{"formula": "reaction Hf(cyclo[CCHCHCHCH])* → Hf* + cyclo[CCHCHCHCH]* on Si-terminated HfSi(210) (axes b < c < a)", "xc": "RPBE//rev-vdW-DF2", "remark": "this method puts whole depositions too far uphill", "reaction energy (each species adsorbed separately) [eV]": 1.25}
{"formula": "Si₀.₅Ge₀.₅(001) 2×1 surface with spectator H adatoms away from the reaction site, its in-plane lattice fixed to that of Si (−2.0% strain)", "case": "reaction Cl* + H* → HCl(g) (recombinative desorption) at neighbouring atoms of two dimers in one row (Si-Cl and Si-H), 2.36 nm² cell", "xc": "r2SCAN+rVV10", "remark": "not checked against measurements; one random arrangement of the alloy", "reaction energy (to the separated products) [eV]": 3.23, "reaction energy (to the adsorbed products, before desorption) [eV]": 2.97, "desorption energy of the gaseous product [eV]": 0.25}
{"formula": "the reaction SiCl2CH3* → SiClCH3* + Cl* on Ru(0001)", "xc": "RPBE//rev-vdW-DF2", "remark": "not checked against measurements", "reaction energy (each species adsorbed separately) [eV]": -0.71}
{"formula": "amorphous Si2N2O", "case": "reaction Si-O + HF → Si-F + H-O of one molecule with one Si-O bond, at one 1.64 Å bond picked as typical, with the attacked Si bonded to 1 O and 3 N, and the leaving O to 2 Si at an angle of 122° to the bond", "xc": "rev-vdW-DF2 on r2SCAN+rVV10 geometries", "remark": "the same calculation in r2SCAN+rVV10 missed its lab check on reaction energies; a learned potential made the glass; other bonds change too; the attacked bond doesn't fully break", "reaction energy (from the free gas and the empty glass, negative if favourable) [eV]": 1.13}
{"formula": "Si₀.₂₅Ge₀.₇₅(001) 2×1 surface with spectator H adatoms away from the reaction site, its in-plane lattice fixed to that of Si (−3.0% strain)", "case": "reaction Cl* + H* → HCl(g) (recombinative desorption) at the two atoms of one dimer (Si-Cl and Si-H), 2.36 nm² cell", "xc": "HSE06-D3(BJ)//r2SCAN+rVV10 with a ωB97M-V cluster correction", "remark": "not checked against measurements; one random arrangement of the alloy", "reaction energy (to the separated products) [eV]": 3.09}
{"formula": "the reaction NH3* + Cl* → NH2* + HCl* on Mo(321)", "xc": "optB88-vdW//rev-vdW-DF2", "remark": "not checked against measurements", "reaction energy (each species adsorbed separately) [eV]": 1.50}
{"formula": "SiCl₂I₂_ads → SiClI₂_ads + Cl_ads on silicon-terminated tetragonal WSi₂(112)", "xc": "optB88-vdW//rev-vdW-DF2", "remark": "not checked against measurements; an adsorbate has partly split", "reaction energy (each species adsorbed separately) [eV]": -0.60}
{"formula": "Si(111) surface with each topmost Si atom bonded to one H atom", "case": "etch step (*Si)SiH2(OH) + H(g) → *Si• + SiH3(OH)(g) (H• breaking the last Si-Si back bond), 1.15 nm² cell", "xc": "r2SCAN+rVV10", "remark": "not checked against measurements; a state may be no true minimum", "reaction energy (from the separated reactants to the adsorbed products, before desorption) [eV]": -1.18, "desorption energy of the gaseous product [eV]": 0.23}
{"formula": "CH₂CHCH(ads) → CHCHCH(ads) + H(ads) on hexagonal MoSi₂(101̄1) (Si termination)", "xc": "r2SCAN+rVV10//rev-vdW-DF2", "remark": "not checked against measurements", "reaction energy (each species adsorbed separately) [eV]": -0.57}
{"formula": "the reaction Nb(N(CH3)2)* → Nb(CH3NCH2)* + H* on Si-terminated NbSi2(10-12)", "xc": "rev-vdW-DF2", "remark": "this method puts whole depositions too far uphill", "reaction energy (each species adsorbed separately) [eV]": 0.17}
{"formula": "amorphous Al₂O₃ surface bearing 7.2 OH groups per nm²", "case": "reaction O-H* + Ru(EtCp)2 → O-Ru(EtCp)* + EtCpH (Ru(EtCp)2 = bis(ethylcyclopentadienyl)ruthenium) at a full inhibitor layer of acetylacetone (enol) (bound by Hacac + OH* → C5H7O2* + H2O; 3.6 per nm²), less one molecule per cell,, 1.11 nm² cell", "xc": "ωB97M-V//r2SCAN+rVV10", "remark": "not checked against measurements; one patch of a glass that a learned potential made; the separated products may be too high; the slab has a lower form", "reaction energy (from the separated reactants to the separated products) [eV]": 2.84}
{"formula": "surface reaction Ti(NH₃)I₂(ads) → Ti(NH₂)(HI)I(ads) on TiN(100) with N/Ti termination", "xc": "RPBE//rev-vdW-DF2", "remark": "this method puts whole depositions too far uphill", "reaction energy (each species adsorbed separately) [eV]": 1.24}
{"formula": "amorphous SiO₂ surface bearing 4.1 OH groups per nm²", "case": "reaction C3H9OSi* + H* → C3H10OSi at a full inhibitor layer of (dimethylamino)trimethylsilane (bound by SiMe3(NMe2) + H* → SiC3H9* + C2H7N; 2.8 per nm²), 1.45 nm² cell", "xc": "HSE06-D3(BJ)//r2SCAN+rVV10", "remark": "r2SCAN+rVV10 missed its lab check on layers' densities and losses; one patch of a glass that a learned potential made; the slab has a lower form", "reaction energy (to the adsorbed products) [eV]": 1.56, "reaction energy (to the separated products) [eV]": 2.31, "desorption energy of the gaseous product [eV]": 0.74}
{"formula": "2×1-reconstructed clean Si(001)", "case": "reaction Sn (second layer) + Si (top layer) → Sn (top layer) + Si (second layer) (direct exchange between the top two layers; the two bonded atoms swap places directly, with no adatom or vacancy to help), 2.36 nm² cell", "xc": "rev-vdW-DF2//r2SCAN+rVV10", "remark": "not checked against measurements; a bare dimer is flat rather than buckled in some state", "reaction energy [eV]": -0.45, "reaction energy (to the product, at the best site found) [eV]": -0.75}
{"formula": "reaction Ti(CH3CH(CH2)CH3)(N(CH3)2)2Cl* → Ti(CH3C(CH2)CH3)(N(CH3)2)2Cl* + H* on Al-terminated γ-TiAl(110)", "xc": "r2SCAN+rVV10//rev-vdW-DF2", "remark": "this method puts whole depositions too far uphill; the slab's lower magnetic state isn't used", "reaction energy (each species adsorbed separately) [eV]": 0.12}
{"formula": "O-transfer step from adsorbed WOI₂ to the W(110) surface, WOI₂* → WI₂* + O*", "xc": "RPBE//rev-vdW-DF2", "remark": "this method puts whole depositions too far uphill; a bond is so stretched that an adsorbate may be little more than its pieces", "reaction energy (each species adsorbed separately) [eV]": -0.49}